Calculated properties

Compound	Symmetry	Case	Theory	Remark	Result
(110) face of germanium capped with hydrogen atoms	-	reaction GaCH3(g) + H* → GaH(CH3)* (insertion in a surface bond) at a surface Ge atom, periodic surface cell, 1.36 nm²	transition-state theory on rev-vdW-DF2//r²SCAN+rVV10	not checked against measurements	log rate (base 10, s⁻¹ per free site) with the gas at 1 Torr as the initial state, at 300 °C 1.5; log rate (base 10, s⁻¹ per free site) with the gas at 1 Torr as the initial state, at 400 °C 1.7; log rate (base 10, s⁻¹ per free site) with the gas at 1 Torr as the initial state, at 500 °C 1.8; log k (base 10, s⁻¹) referenced to the adsorbed state, T = 300 °C 9.2; log k (base 10, s⁻¹) referenced to the adsorbed state, T = 400 °C 9.7; log k (base 10, s⁻¹) referenced to the adsorbed state, T = 500 °C 10.1
amorphous Ga-Zn mixed oxide with a molar Ga-to-Zn ratio of 5:1	-	O atom (bonded to 3 Ga and 1 Zn; 2.54 Å from the defect) at an O vacancy (charge +2; the missing O was bonded to 2 Ga and 2 Zn; nearest metals Ga at 2.2 Å, Ga at 2.4 Å, Zn at 2.5 Å, Zn at 2.8 Å and Ga at 3.4 Å)	LAK on r²SCAN geometries	such values missed their lab check; a learned potential made the glass	C_Q(¹⁷O) 1.63 MHz
hydrogen-terminated silicon (100)-(2×1) with one hydrogen atom at each end of every dimer	-	band of the antisymmetric deformation of CH3 bonded to C (mixed with the antisymmetric deformation of CH3 bonded to O; 4 modes per cell) at the reacting site after the step Si-H* + Hf(MeCp)2Me(OMe) → Si-Hf(MeCp)2(OMe)* + CH4, supercell cross-section 1.2 nm²	rev-vdW-DF2	the product may have lower forms	intensity-weighted mean harmonic frequency 1442 cm-1
wurtzite AlN	P63mc	Sr on Al's site, net spin 1 μB at charge 0 and 0 μB at charge -1	hybrid DFT (HSE06)	-	ΔQ (0/-1) 2.19 amu^½ Å; max. atomic displacement, 0/-1 0.17 Å
antipolar orthorhombic (Pbca) ZrO2 with Sn on 6.25% of the cation sites	-	clamped to the polar phase's (001) plane at -2% biaxial strain, in its own lowest orientation, one quasi-random Zr30Sn2O64 cell	r²SCAN+rVV10	-	mean atomic charge of Sn from Bader analysis 2.60 e; mean atomic charge of Zr from Bader analysis 2.69 e; mean atomic charge of O from Bader analysis -1.34 e
O vacancy near the interface in HfO<sub>2</sub>/SiO<sub>2</sub>/Si(001)	-	1.8 Å deep in a-HfO<sub>2</sub>, measured from interface 3, the 2nd SiO<sub>2</sub>/HfO<sub>2</sub> interface, 3-fold Hf-coordinated site	hybrid DFT (HSE06)	one site in one model	net spin moment, q = +2 0.00 μ_B; d<sub>min</sub>(Hf–Hf) across the vacancy, q = +2 3.49 Å
β-Ga2O3	C2/m	K on Ga's site, octahedral Ga site, charge -2	hybrid DFT (HSE06)	-	6th shortest K–O interatomic distance 2.45 Å; K–O stretching force constant for the 6th nearest O atom 3.3 eV/Å²
interstitial H near the pseudomorphic Al<sub>0.5</sub>Ga<sub>0.5</sub>N/GaN(0001) interface	-	d = 6.3 Å from interface 1 into Al<sub>0.5</sub>Ga<sub>0.5</sub>N, the Ga face (0001) of GaN against Al<sub>0.5</sub>Ga<sub>0.5</sub>N, Ga_1N_1 bonding for q = +1, Al_1Ga_2 bonding for q = -1	hybrid DFT (HSE06)	one site in one model; a metastable level; the H stays a proton, with its electrons on the stack's own atoms; its depth differs with its charge; this method missed its lab check	(0/-1) charge transition level above the VBM of GaN 1.99 eV; conduction band minimum of GaN minus the (0/-1) charge transition level 1.22 eV; (0/-1) charge transition level above the VBM of Al<sub>0.5</sub>Ga<sub>0.5</sub>N 2.22 eV; conduction band minimum of Al<sub>0.5</sub>Ga<sub>0.5</sub>N minus the (0/-1) charge transition level 1.93 eV